r²SCAN predicts that Ca₅Sr₄Ba₄ (#87) has a Bader partial charge averaged over Ba sites of 0.44 e and a Bader partial charge averaged over Ca sites of -0.45 e.
r²SCAN predicts that Cu₂PtLa₅ (#140) has a site-resolved magnetic moment (Pt) of 0.03 μ_B.
r2SCAN+rVV10 shifted to the HSE06 gap predicts that CrGeS₃ (#148) has a theoretical excess of the optical onset over the energy gap of 0.02 eV, a direct-transition absorption onset at α = 10 × 10⁴ cm⁻¹ of 2.71 eV, an α_direct at λ = 589 nm of 0.00 per μm and an ideal PCE at 0.5 μm absorber thickness (direct transitions only) of 12.1 %.
r²SCAN predicts that Zr₂Sc₅ (#15) has a stiffness matrix element C46 of -2.0 GPa.
r²SCAN predicts that Mn₃Si₂Se₆ (#163) has a conduction-band effective mass parallel to the ab plane of 0.73 m0 and a m_e* along c of 7.0 m0.
r²SCAN predicts that Au₆Pd₅Ti (#65) has a ρλ along the worst axis of 22.4 ×10⁻¹⁶ Ω m².
r2SCAN+rVV10 gives AmBr₂ (#62) a volume per atom of 32.4 Å^3/atom.
r²SCAN gives CoTiSi (#189) a Drude plasma energy ħΩ_p of 1.86 eV, a √⟨v_F²⟩ of 2.09 ×10⁵ m/s, a ρλ of 30.8 ×10⁻¹⁶ Ω m², a minimum plasma energy ħω_p of 1.68 eV, a Drude plasma energy (maximum over directions) of 2.18 eV and a best-axis ρλ of 23.0 ×10⁻¹⁶ Ω m².
r2SCAN+U gives Ca3LaMn2Ir2O12 (P1) a logarithmic volume derivative of the magnetic moment of 1.79 and a bulk modulus B of 130 GPa.
HSE gives UNi₂Rb₂Se₄ (#2) a theoretical smallest direct band-gap energy E_g,dir of 1.66 eV.
r2SCAN+rVV10 predicts that Rb2KCaBr5 (Immm) has an electron density-of-states effective mass of 0.43 m0, an effective density of states in the conduction band at 300 K of 7e+18 per cm³, an energy distance from the lowest conduction band to the next of 1.09 eV, a valence-band hole effective mass of 1.8 m0, a hole DOS mass m_dh of 7.0 m0 and a valence-band effective DOS at 300 K of 4.6e+20 per cm³.
HSE predicts that Cs2Ac2US6 (C2/m) has a theoretical E_gap of 2.78 eV.
r2SCAN+rVV10 gives C₈H₉NO (#2) an E_f of -0.17 eV atom⁻¹.
r²SCAN gives Zr12PdZn3 (P4/mmm) a Drude plasma energy ħΩ_p of 2.81 eV, a √⟨v_F²⟩ of 2.65 ×10⁵ m/s, a ρλ of 18.0 ×10⁻¹⁶ Ω m², a minimum plasma energy ħω_p of 2.31 eV, a Drude plasma energy (maximum over directions) of 3.03 eV and a best-axis ρλ of 15.6 ×10⁻¹⁶ Ω m².
r2SCAN+rVV10 predicts that PdRbCsS₂ (#44) has an electron density-of-states effective mass of 4.1 m0, an effective density of states in the conduction band at 300 K of 2.1e+20 per cm³, an energy distance from the lowest conduction band to the next of 2.14 eV, a valence-band hole effective mass of 1.4 m0, a hole DOS mass m_dh of 1.5 m0 and a valence-band effective DOS at 300 K of 4.5e+19 per cm³.
r2SCAN+rVV10 shifted to the HSE06 gap gives AmFrBr₆ (#166) a n_⊥c (λ = 589 nm) of 2.04 and an index of refraction along c at a wavelength of 589 nm of 2.21.